Simulation summary

Calculations on substitutional Bi on the Hf site (BiHf) in hafnon (HfSiO₄) (charge +1, atom: Bi with 8 O at 2.14 to 2.28 Å, part of the defect) with r²SCAN ΔSCF (remark: such values missed their lab check, which had only other elements; the frozen core may make Bi's shifts too large; less sure, as charge may have moved towards the hole) yield a core-level Bi 4f binding-energy shift (relative to Bi on Hf's site at charge -1) of 2.14 eV and a final-state (screening) part of the Bi 4f shift (relative to Bi on Hf's site at charge -1) of -0.62 eV.